K4InBrCl4 in Cm, +2.4% (001) biaxial strain by SOGGA → calculated electronic band gap 3.19 eV